## monoclinic AuPO4 (C2/c), absolute temperature 300 K
r2SCAN results
Λ_median of heat-carrying phonons: 73 nm
κ-weighted median phonon speed: 2.6 km/s
τ_median of heat-conducting phonons: 26 ps

## orthorhombic CdMg3O4 (Pmn21), absolute temperature 600 K
r2SCAN results
Λ_median of heat-carrying phonons: 70 nm
κ-weighted median phonon speed: 3.0 km/s
τ_median of heat-conducting phonons: 21 ps